First-principles data

| Crystal | Method | Distance to the nearest W atom (at its lowest site) [Å] | Height above the clean surface's outermost atom (at its lowest site) [Å] | Bader charge (at its lowest site) [e] | Magnitude of its Hirshfeld spin moment (at its lowest site) [μB] |
|---|---|---|---|---|---|
| Rh adatom on W(110) | r2SCAN+rVV10 | 2.45 | 1.84 | -0.67 | 0.00 |